{"compound": "BiBa3O", "space_group": "R-3m", "system": "Sb-for-Bi substitution, substitution level 1/7", "method": "optPBE-vdW", "density of states within about 0.4 eV of the Fermi level [states/eV per atom]": 0.543}
{"compound": "NiCo4RuFe4", "space_group": "Pm", "method": "TM", "density of states within about 0.4 eV of the Fermi level [states/eV per atom]": 0.775, "spin polarisation near the Fermi level [%]": -23.02, "largest spin moment on one atom [μB]": 2.800}
{"compound": "Ru2Mg2P", "space_group": "C2/m", "method": "HSE06", "density of states within about 0.4 eV of the Fermi level [states/eV per atom]": 0.235}
{"compound": "BaBi4O6Cl2", "space_group": "I4/mmm", "system": "neutral O vacancy (next to 2 Bi), 26-atom cell", "method": "r²SCAN+D3(BJ)", "density of states within about 0.4 eV of the Fermi level [states/eV per atom]": 0.093}
{"compound": "CrAg2Cs2Te4", "space_group": "C2/m", "method": "HSE12s", "density of states within about 0.4 eV of the Fermi level [states/eV per atom]": 0.334, "spin polarisation near the Fermi level [%]": 18.99, "largest spin moment on one atom [μB]": 3.647}
{"compound": "W6P5N", "space_group": "P-62m", "method": "rSCAN", "density of states within about 0.4 eV of the Fermi level [states/eV per atom]": 0.431}
{"compound": "CaMg3", "space_group": "P63/mmc", "system": "Sr substituting for Ca, 1 in 12", "method": "r2SCAN", "density of states within about 0.4 eV of the Fermi level [states/eV per atom]": 0.554}
{"compound": "AgAuScY", "space_group": "F-43m", "system": "neutral Sc vacancy, 32-site supercell", "method": "HSE06", "density of states within about 0.4 eV of the Fermi level [states/eV per atom]": 0.560}
{"compound": "NbPtSi", "space_group": "Pnma", "system": "Co substituting for Pt, 1 in 8", "method": "PBEsol", "density of states within about 0.4 eV of the Fermi level [states/eV per atom]": 0.574}
{"compound": "Al4NiPt3", "space_group": "P4/mmm", "method": "r2SCAN", "density of states within about 0.4 eV of the Fermi level [states/eV per atom]": 0.367}
{"compound": "Nb4Ta2CN5", "space_group": "Pmm2", "system": "Sb-for-Ta substitution (next to 6 N), substitution level 1/8", "method": "TM", "density of states within about 0.4 eV of the Fermi level [states/eV per atom]": 0.300}
{"compound": "AlZr4As", "space_group": "P4/mcc", "system": "neutral As vacancy, 24-site supercell", "method": "HSE06", "density of states within about 0.4 eV of the Fermi level [states/eV per atom]": 0.601}
{"compound": "In11CdSc2Y2", "space_group": "I4mm", "system": "intermediate pair configuration", "method": "r²SCAN+SOC", "density of states within about 0.4 eV of the Fermi level [states/eV per atom]": 0.400}
{"compound": "V2Mo2Al3", "space_group": "R-3m", "system": "neutral V vacancy, 28-atom cell", "method": "TM", "density of states within about 0.4 eV of the Fermi level [states/eV per atom]": 0.598}
{"compound": "Cd2Zn25", "space_group": "P1", "system": "intermediate pair configuration", "method": "HSEsol", "density of states within about 0.4 eV of the Fermi level [states/eV per atom]": 0.182}
{"compound": "NbCo2Al3", "space_group": "P4/mmm", "method": "r²SCAN+rVV10", "density of states within about 0.4 eV of the Fermi level [states/eV per atom]": 0.501}